Calculations on an N vacancy near the interface of SiO2 on Si3N4 (model 2) (6.3 Å into the amorphous Si3N4 from interface 2, at a site bonded to 3 Si) with HISS (remark: one site in one model; shallow levels aren't counted; its rebonding leaves an atom further out short of a bond; the defect moves or rebonds away from this site) yield a thermodynamically stable charge state with EF at the valence band maximum of amorphous Si3N4 of 3 e and a stable charge q with the Fermi energy at the amorphous Si3N4 conduction-band edge of -3 e.